First-principles data

PBEsol gives LiH (I4/mmm) (with -1% equibiaxial strain applied parallel to (001)) an a of 2.787 Å and a cell parameter along the c axis of 4.026 Å.

PBE predicts that W at the Nb position (W_Nb) in D019 NbCo₃ (1 of 6 replaced) has an a of 5.155 Å, a cell parameter along the c axis of 4.135 Å, a doped-site bond distance d_avg, averaged over the 12 nearest neighbours of 2.564 Å and a relative change in mean atomic volume of -0.705 %.